First-principles data

A neutral Cu-on-Pd antisite defect (Cu_Pd) in NbPdCu₄ (space group F4̄3m) (24-atom supercell, elemental reference states) was studied in WC (remark: doubtful: it includes the strain energy of another functional's geometry), where its E_f equals 1.20 eV.
Within OFR2, neutral O at an interstitial site (Oᵢ) in Y₅Ni₂Te (space group Fmmm) (32-atom supercell, elemental reference states) (remark: doubtful: it includes the strain energy of another functional's geometry) is found to have an E_f of -5.18 eV.
The (110) surface plane of CrMnAl₂ (space group P4mm) (10.2 Å thick film) was studied in PBEsol, where its calculated band gap equals 0.00 eV.
The (112̄0) surface plane of V₃CrAl₂C₂ (space group P3m1) (5.7 Å thick film) was studied in r²SCAN (remark: doubtful), where its vacuum work function equals 4.05 eV.
The (110) surface plane of HfFeIrGa (space group F4̄3m) (8.7 Å thick film) was studied in HSE03, where its net magnetization equals 0.60 μB per atom.
Neutral H at an interstitial site (Hᵢ) in KCdFCl₂ (space group P2₁/m) (periodic cell with 30 atoms) was studied in HSE06 (remark: doubtful: a hybrid seldom loses a moment, so this one has probably kept a false state from its start), where its calculated max. energy gap near E_F equals 3.812 eV, its calculated gap between the highest occupied and lowest unoccupied levels equals 0.000 eV, its cell spin magnetic moment equals 0.000 Bohr magnetons and its maximum atom-resolved spin moment equals 0.000 Bohr magnetons.
Within r²SCAN+rVV10, WOBr₂I₂ (space group C2/m) is found to have a mean density of states in a window of roughly ±0.4 eV centred on E_F of 0.220 states/eV per atom.
Within PBEsol, a neutral Mo-on-Ta antisite defect (Mo_Ta) (next to 8 W) in Ta₃W₃Mo₂ (space group P1̄) (32-atom supercell, elemental reference states) is found to have an E_f of 0.18 eV.